Calculated properties

* Mo1 S4 W1 (P-3m1), Mo_W^{0}, 48-atom cell, from the pure elements: rev-vdW-DF2 (remark: doubtful: it includes the strain energy of another functional's geometry) formation energy -0.16 eV
* Ge2 Ni1 Pd1(010) surface (Pmc2_1), 17.8 Å film: LDA density of states within about 0.2 eV of the Fermi level 0.399 states/eV per atom